Simulation summary

Calculations on In3Pd4Sc (I4/mmm, tetragonal) with r2SCAN yield an electronic density of states at the Fermi level N(EF) of 0.33 per eV per atom.
With r2SCAN, we obtain for SnRh4Ca2Ge3 (P-4m2, tetragonal) an electronic density of states at the Fermi level N(EF) of 0.46 per eV per atom.
With r2SCAN, we obtain for Sn3GaCu4Sr2 (P-4m2, tetragonal) an electronic density of states at the Fermi level N(EF) of 0.41 per eV per atom.
Calculations on GaIr5Hf2 (Pbam, orthorhombic) with r2SCAN yield an electronic density of states at the Fermi level N(EF) of 0.47 per eV per atom.
Calculations on Ti8CN4 (P-4m2) with r2SCAN yield an electronic density of states at the Fermi level N(EF) of 0.56 per eV per atom.
With r2SCAN, we obtain for W3La2Si4 (P21/c, monoclinic) an electronic density of states at the Fermi level N(EF) of 0.37 per eV per atom.
With r2SCAN, we obtain for Bi2PdRh (P-3m1, trigonal) an electronic density of states at the Fermi level N(EF) of 0.57 per eV per atom.
Calculations on ScAmSb (P4/nmm, tetragonal) with r²SCAN+rVV10 yield an electronic density of states at the Fermi level N(EF) of 0.51 per eV per atom.